a-SiO2 slab with 4.1 surface OH per nm², reaction O-H* + SiMe(NMe2)3 → O-SiMe(NMe2)2* + HNMe2 (SiMe(NMe2)3 = tris(dimethylamino)(methyl)silane), 1.45 nm² cell
functional: r2SCAN+rVV10
remark: one patch of a glass that a learned potential made; the slab has a lower form
H–N separation at the saddle point for the bond that forms: 1.02 Å
Si–O separation at the saddle point for the bond that forms: 2.09 Å
O–H separation at the saddle point for the bond that breaks: 2.11 Å
Si–N separation at the saddle point for the bond that breaks: 2.03 Å
lower bound on the imaginary frequency along the reaction coordinate at the transition state: 63 cm⁻¹
ΔZPE‡ relative to the separated reactants: 0.19 eV

amorphous Si3N4 with 4.3 NH2 and 4.3 NH per nm², reaction N-H* + Ta(NtBu)(NMe2)3 → N-Ta(NtBu)(NMe2)2* + HNMe2 (Ta(NtBu)(NMe2)3 = (tert-butylimido)tris(dimethylamido)tantalum), 1.16 nm² cell
functional: r2SCAN+rVV10
remark: crowded by its periodic images; one patch of a glass that a learned potential made; the slab has a lower form
H–N separation at the saddle point for the bond that forms: 1.37 Å
Ta–N separation at the saddle point for the bond that forms: 2.34 Å
N–H separation at the saddle point for the bond that breaks: 1.25 Å
Ta–N separation at the saddle point for the bond that breaks: 2.20 Å
lower bound on the imaginary frequency along the reaction coordinate at the transition state: 1059 cm⁻¹
ΔZPE‡ relative to the separated reactants: -0.04 eV